Computed values

According to Stillinger-Weber (force field), Zn2HgS2Te (I-4m2) has an elastic constant C44 of 35.12 GPa, a polycrystalline Poisson's ratio ν (Hill average) of 0.334, a speed of sound (longitudinal, polycrystalline) of 4.546 km s⁻¹, a S-wave velocity of the polycrystalline material of 2.271 km s⁻¹ and an elastic Debye temperature θD of 261.2 K.